At the mBEEF level, a neutral Se vacancy in ZrPtSe₂Te₂ [P3̄m1, no. 164] (24-atom cell, chemical potentials of the pure elements) (remark: doubtful: it includes the strain energy of another functional's geometry) shows an energy of formation of 3.12 eV.
At the vdW-DF2 level, a neutral Al vacancy (next to 3 N) in GaAlNAs [Cm, no. 8] (36-atom cell, chemical potentials of the pure elements) (remark: doubtful: it includes the strain energy of another functional's geometry) shows an energy of formation of 3.77 eV.
At the MACE-MPA-0 (machine-learned potential) level, a neutral Rh vacancy (site 2 of 3) in V3Rh5 [Amm2] (32-atom cell, Rh-rich) shows an energy of formation of 2.32 eV.
According to HSE, neutral antisite Sn on the Si sublattice (site 4 of 5) in Sn₇Si₅ [Pm, no. 6] (Si-rich limit, 24-atom supercell) (remark: doubtful: it includes the strain energy of another functional's geometry) has an energy of formation of -0.37 eV.
At the GGA-PBEsol level, a neutral N vacancy (4-fold site) in PdNi₃N [Cm, no. 8] (30-atom cell, chemical potentials of the pure elements) shows an energy of formation of 0.48 eV.
According to HSE, a neutral Ga-on-Y antisite in Y2PdGa7 [P-4m2] (30-atom cell, from the pure elements) (remark: doubtful: it includes the strain energy of another functional's geometry) has an energy of formation of 2.85 eV.
According to GGA-PBEsol, a neutral H interstitial in ZrIn6 [Fm-3m] (28-atom cell, In-rich) has an energy of formation of 0.46 eV.
According to GGA-PBEsol, a neutral Ir vacancy (6-fold site) in C14 MgIr₂ (Ir-rich limit, 36-atom supercell) has an energy of formation of 2.52 eV.